Formula	Space group	System	Theory	Remark	Isotropic hyperfine parameter a for ³³S [MHz]	³³S anisotropic hf interaction constant b (A_parallel = a_iso + 2b) [MHz]
4H-SiC	P63mc	S on C's site next to Ti on Si's site, 4H polytype, charge +1, spin 1/2, on the quasi-cubic site of C and the quasi-cubic site of Si, about Cs symmetry, nucleus: S with 3 Si at 2.17 to 2.19 Å and 1 Ti at 2.39 Å, part of the defect, 2.39 Å from the atom with the most spin	r²SCAN on HSE06 geometries	not fully relaxed; the isotropic part lacks core polarization	-9.86	0.21